{"formula": "Sc2Ni6B", "sg": "#225", "xc": "r²SCAN", "a [angstrom]": 7.510, "crystallographic density Dx [g/cm3]": 7.101, "mean nearest-neighbour (NN) spacing [angstrom]": 2.117}